Computed values

According to LAK, intermetallic LuNiSn [#62] (at the r2SCAN equilibrium geometry, lattice constants ordered b < a < c) has a ρλ along the a axis at constant λ of 19.5 ×10⁻¹⁶ Ω m², a product of bulk resistivity and electron mean free path for current along b, with constant mean free path of 12.1 ×10⁻¹⁶ Ω m², a (ρ₀λ)_c, constant mean free path of 24.1 ×10⁻¹⁶ Ω m² and a resistivity × mean free path (constant MFP, based on direction-averaged conductivity) of 17.1 ×10⁻¹⁶ Ω m². At the r2SCAN+rVV10 level, an M-phase (P21/c) ZrO2 (001) film with 6 layers of metal ions and vacuum on both sides (1-by-2 cell, both faces clean) (remark: the same calculation in HSE06 missed its lab check; the k-mesh can miss a band edge) shows a depth of the bulk valence band maximum below the average of the two surface vacuum levels of 7.91 eV.